{"formula": "IrSnSe₄", "sg": "C2/m", "xc": "HSE06+D3(BJ)", "density of states within about 0.4 eV of the Fermi level [states/eV per atom]": 0.451}
{"formula": "Sc₃Pd₂Zn₇", "sg": "C2/m", "case": "Pt_Pd, substitution level 1/6", "xc": "r2SCAN", "density of states within about 0.4 eV of the Fermi level [states/eV per atom]": 0.686}
{"formula": "LaCrFeP₂", "sg": "I-4m2", "case": "W_Cr, substitution level 1/5", "xc": "vdW-DF2", "density of states within about 0.4 eV of the Fermi level [states/eV per atom]": 0.825, "spin polarisation near the Fermi level [%]": -13.14, "net spin moment of the cell [μB]": 11.37, "largest spin moment on one atom [μB]": 1.485}
{"formula": "Y3Si2", "sg": "P4/mbm", "case": "neutral Y vacancy (6-fold site), 30-atom cell", "xc": "mBEEF", "density of states within about 0.4 eV of the Fermi level [states/eV per atom]": 0.600}
{"formula": "CaMgCu", "sg": "P31m", "xc": "MS1", "density of states within about 0.4 eV of the Fermi level [states/eV per atom]": 0.568}
{"formula": "Ba₂GaBi₅", "sg": "I4mm", "case": "V_Ga[0], 32-atom simulation cell", "xc": "mBEEF", "density of states within about 0.4 eV of the Fermi level [states/eV per atom]": 0.518}
{"formula": "InBi", "sg": "I4/m", "case": "neutral Bi vacancy, 24-atom cell", "xc": "PBEsol", "density of states within about 0.4 eV of the Fermi level [states/eV per atom]": 0.540}
{"formula": "GaAl5", "sg": "P-3m1", "xc": "MS2", "density of states within about 0.4 eV of the Fermi level [states/eV per atom]": 0.404}
{"formula": "Ta₃MoSi₂C₆", "sg": "P3m1", "case": "V_Ta[0] (site 1 of 3), 48-atom simulation cell", "xc": "r2SCAN+rVV10", "density of states within about 0.4 eV of the Fermi level [states/eV per atom]": 0.378}
{"formula": "Sr₃Cu₃Zn₈", "sg": "Immm", "xc": "MS0", "density of states within about 0.4 eV of the Fermi level [states/eV per atom]": 0.429}
{"formula": "ZrTaMo₂S₈", "sg": "P-6m2", "case": "As_S (site 1 of 4), substitution level 1/32", "xc": "rev-vdW-DF2", "density of states within about 0.4 eV of the Fermi level [states/eV per atom]": 0.334}
{"formula": "Ba₂PdAg₃Sb₄", "sg": "P-4m2", "case": "Cu_Ag (4-fold site), substitution level 1/12", "xc": "r2SCAN", "density of states within about 0.4 eV of the Fermi level [states/eV per atom]": 0.408}
{"formula": "Pt₅P₂", "sg": "C2/c", "case": "Ni_Pt (site 3 of 3), doped with 10% nickel", "xc": "r2SCAN+SOC", "density of states within about 0.4 eV of the Fermi level [states/eV per atom]": 0.433}
{"formula": "Pd₁₃Pt₂Au₁₈", "sg": "C2", "case": "distant dopant pair", "xc": "GAM", "density of states within about 0.4 eV of the Fermi level [states/eV per atom]": 0.634}
{"formula": "Ru₂IrSi₃", "sg": "P4/mmm", "xc": "LDA (VWN)", "density of states within about 0.4 eV of the Fermi level [states/eV per atom]": 0.553}
{"formula": "Pd₈AuSn₆", "sg": "R-3", "xc": "r2SCAN+SOC", "density of states within about 0.4 eV of the Fermi level [states/eV per atom]": 0.376}